Compound  Case  Functional  Remark  Transition-state energy relative to that on the clean surface, both referenced to the gas phase [eV]
reaction HCl* → Cl* + H* on Si-terminated Mo3Si(110) precovered with 8.9 Cl per nm²  A = 1.35 nm²  RPBE//rev-vdW-DF2  the layer rearranges into a higher form than its reference, and a lower one may exist; the clean surface's value is doubtful  1.83
reaction IrCp(CO)2* → IrCp(CO)* + CO* on Ir(111) precovered with 1.2 (Cp) per nm²  A = 1.61 nm²  RPBE//rev-vdW-DF2  it binds differently on the clean surface  0.79
elementary step CH3CH2I* → CH3CHI* + H* on PF3-covered Rh(111) with 3.0 preadsorbed PF3 per nm²  A = 1.01 nm²  rev-vdW-DF2  this method missed its lab check on clean surfaces' barriers; the barrier may be too high, as the path starts above the reactants' lowest state; only an estimate, as no saddle converged; a reactant or product has no intact minimum; the clean surface's value is doubtful; further bonds break past the saddle  0.37
reaction SiH3* → SiH2* + H* on Ru/Si-terminated CsCl-type RuSi(110) precovered with 14.4 Si per nm²  A = 0.97 nm²  RPBE//rev-vdW-DF2  the barrier may be too high, as the path starts above the reactants' lowest state  1.10
decomposition of SiH2Cl2* to SiHCl2* + H* over silicon-terminated TaSi2(10-12) with preadsorbed tantalum (17.7 atoms/nm²)  A = 1.53 nm²  r2SCAN+rVV10//rev-vdW-DF2  the same calculation in rev-vdW-DF2 missed its lab check on clean surfaces' barriers; the layer has a lower arrangement that the search missed; the barrier may be far too high, as the path may not begin at the reactant's lowest pose; the saddle is mainly another motion than the bond's breaking; the clean surface's value is doubtful; further bonds break past the saddle; it binds differently on the clean surface  -0.27
reaction H2* + Cl* → HCl* + H* on Ni-terminated δ-Ni2Si(100) (axes b < a < c) precovered with 5.7 Cl per nm²  A = 1.05 nm²  rev-vdW-DF2  this method missed its lab check on clean surfaces' barriers; the clean surface's value is doubtful  0.31
the reaction HCOOH* → HCOO* + H* on Mo(110) precovered with 2.9 (CH3)3CN per nm²  1.75 nm² cell  r2SCAN+rVV10//rev-vdW-DF2  the same calculation in rev-vdW-DF2 missed its lab check on clean surfaces' barriers; the clean surface's cell may differ in width  0.20
reaction CH3CH2OH* → CH2CH2OH* + H* on Ru(0001) precovered with 1.3 DMBD per nm²  1.59 nm² cell, dmbd: 2,3-dimethylbutadiene  rev-vdW-DF2  this method missed its lab check on clean surfaces' barriers; the clean surface's cell may differ in width  0.17
reaction AlH(CH3)2* → Al(CH3)2* + H* on Al-terminated RuAl(100) precovered with 1.9 chd per nm²  1.61 nm² cell, chd: 1,3-cyclohexadiene  optB88-vdW//rev-vdW-DF2  the same calculation in rev-vdW-DF2 missed its lab check on clean surfaces' barriers; the program warned about an electronic state; the clean surface's cell may differ in width  -0.13
the reaction Al(C2H5)3* → Al(C2H5)2* + C2H5* on Al/Sc-terminated Al3Sc(111) precovered with 5.2 I per nm²  1.16 nm² cell  RPBE//rev-vdW-DF2  the saddle has no imaginary mode on a rigid slab; it binds differently on the clean surface  0.88
reaction Si2H6* → 2 SiH3* on Co/Si-terminated CoSi(100) precovered with 0.6 iPr-dad per nm²  1.56 nm² cell, iPr-dad: 1,4-diisopropyl-1,4-diazabutadiene  rev-vdW-DF2  this method missed its lab check on clean surfaces' barriers; the clean surface's value is doubtful; the clean surface's cell may differ in width  0.07
decomposition of Si3H8* to SiH3SiHSiH3* + H* over silicon-terminated NiSi2(111) with preadsorbed nickel (15.6 atoms/nm²)  A = 1.15 nm²  rev-vdW-DF2  this method missed its lab check on clean surfaces' barriers; the barrier may be far too high, as the path may not begin at the reactant's lowest pose; it binds differently on the clean surface  -2.76